First-principles data

At the r2SCAN meta-GGA level, the (41-51) twin-matrix interface in HCP ruthenium shows a smallest distance between two Ru atoms of 2.31 Å.

At the r2SCAN meta-GGA level, the Σ9(221)[1-10] STGB in CsCl-type RuAl with Ru substituted for Al (solute coverage 1.25 atoms/nm²) shows a smallest distance between two Ru atoms of 2.41 Å, a shortest ruthenium-aluminum distance of 2.74 Å, a Bader charge of the Ru solute of -0.71 e and an expansion normal to the boundary relative to the clean boundary of 0.03 Å.

At the r2SCAN meta-GGA level, Ru at the Σ = 9 (221)[1-10] symmetric tilt grain boundary in fcc Cu (solute in place of Cu, solute density per area 5.21 nm⁻²) (remark: the solute's site lies off the boundary plane) shows a smallest distance between two Ru atoms of 2.53 Å, a shortest ruthenium-copper distance of 2.58 Å, a Bader charge of the Ru solute of -0.16 e and an expansion normal to the boundary relative to the clean boundary of 0.12 Å.